Computed values

When the (11-20) ordered In0.5Ga0.5As surface [P3m1] (thickness t = 8.3 Å) is calculated with r2SCAN0, the calculated lowest direct bandgap is 2.739 eV. Experiment gives bulk In0.5Ga0.5As (alloy, F-43m) a band gap of 0.81 eV.